DFT results

HfRhGa5 in P4/mmm; DFT (r2SCAN); mean Bader basin volume (Hf) 14.7 Å³; mean Bader basin volume (Rh) 18.8 Å³; mean Bader basin volume (Ga) 16.6 Å³